Calculated properties

When the intermediate in the aqueous cleavage of the Zn-S bond of Zn(OH)(H2O)2-SH (a cluster model of ZnS) by HF (3 further explicit waters, etchant at 1 mol/L, a path on which the metal first binds the new group; at this point: with the bond whole and a new group other than water on the metal) is calculated with B3LYP-D4/C-PCM, the Zn-S distance (bond to the leaving group) is 2.261 Å, the Zn-F distance (new bond) is 1.962 Å and the angle between the new bond and the bond to the leaving group is 116 degrees.